formula; theory; remark; static relative permittivity
amorphous Ta66Al16Zn12Zr6 oxide; DFT (r2SCAN); a learned potential made the glass; 16.0
melt-quenched amorphous 46.5Nb₂O₅·28.9Ga₂O₃·24.6TiO₂; DFT (r2SCAN); a learned potential made the glass; 18.2
amorphous Zn40In31Sn29 oxide; DFT (r2SCAN); a learned potential made the glass; 15.6
amorphous Ge40Si13Te36Se11; DFT (r2SCAN); a learned potential made the glass; 20.2
melt-quenched amorphous Hf₀.₉₃Al₀.₀₇O₁.₈₂₁N₀.₀₉₆; DFT (r2SCAN); a learned potential made the glass; 19.0
melt-quenched amorphous Si₀.₉₅Ca₀.₀₅O₀.₄₉₈N₀.₉₆₈; DFT (r2SCAN); a learned potential made the glass; 7.96
melt-quenched amorphous Al₀.₇₄Si₀.₁₈B₀.₀₈O₀.₈₉₇N₀.₄₆₂; DFT (r2SCAN); a learned potential made the glass; 8.53
melt-quenched amorphous Ge₂₈Si₂₀Te₃₀Se₂₂; DFT (r2SCAN); a learned potential made the glass; 15.7
melt-quenched amorphous 56SnO₂·44ZnO; DFT (r2SCAN); a learned potential made the glass; 14.6
amorphous Si53B47 oxide; DFT (r2SCAN); a learned potential made the glass; 3.53
amorphous Ge45Se38Te17; DFT (r2SCAN); a learned potential made the glass; 21.1
amorphous Zr57Al43 oxide; DFT (r2SCAN); a learned potential made the glass; 17.6